compound; symmetry; case; theory; result
tetragonal Sr₄Hf₃O₁₀; No. 139; under biaxial strain of -0.5% in the (110) plane; HSE06; theoretical smallest direct gap 5.527 eV
tetragonal AuCu₂GaS₄; No. 121; under biaxial strain of +2% in the (001) plane; MS-PBEl; "density of states within about 0.2 eV of the Fermi level 0.640 states/eV per atom; energy relative to the unstrained cell 3.364 meV/atom; mean in-plane stress, positive in tension 1.619 GPa"